DFT results

Q: What does DFT-PBEsol give for a (110) slab of RhCo2Al3 (#123) (6.1 Å film)?
A: The N(E) within ~0.2 eV of EF is 0.741 states/eV per atom.

Q: What does PET-OMat-S (machine-learned potential) give for Cl substituting for Se (next to 3 Cu and 1 Si) in Cu2SiSe3 (Imm2) (1 in 15)?
A: The substitutional energy is 0.10 eV.